Simulation summary

We ran PBEsol on Nb<sub>3</sub>Cu<sub>2</sub> [I4/mmm] and found that its magnetic moment is 0.00 μB per atom.

When ordered PbHf<sub>0.5</sub>Zr<sub>0.5</sub>O<sub>3</sub> [R3] is calculated with r2SCAN, the magnetic moment is 0.00 μB per atom.

When TaNi<sub>2</sub>Se<sub>2</sub>S [P2<sub>1</sub>/m] is calculated with r2SCAN+rVV10, the magnetic moment is 0.00 μB per atom.

When Ta<sub>8</sub>Ag [I4/mmm] is calculated with r2SCAN, the magnetic moment is 0.00 μB per atom.

We ran r2SCAN on ThCr2Si2-type LaCo<sub>2</sub>Si<sub>2</sub> [I4/mmm] and found that its magnetic moment is 0.00 μB per atom.

We ran r2SCAN on Ba<sub>7</sub>Sr<sub>8</sub>NbO<sub>16</sub> [R-3m] and found that its magnetic moment is 0.00 μB per atom.

When SrIn<sub>2</sub>Te<sub>2</sub>Se<sub>2</sub> [F222] is calculated with r2SCAN+rVV10, the magnetic moment is 0.00 μB per atom.

When GeTeSe [P21/m] is calculated with r2SCAN+rVV10, the magnetic moment is 0.00 μB per atom.